DFT results

crystal & system & theory & remark & E^f (q = -1) [eV] \\
\hline
Cl_O in amorphous In-Ga-Zn-O (In:Ga:Zn = 1:3:6) & fourfold O site in the pristine host with Ga at 1.83 Å and Zn at 1.94, 1.94 and 2.40 Å, E$_{F}$ = E$_{C}$, ½Cl$_{2}$ and ½O$_{2}$ as references & r2SCAN & a learned potential made the glass; not checked against measurements; one site in one model; includes a lasting rearrangement of the glass & 3.74 \\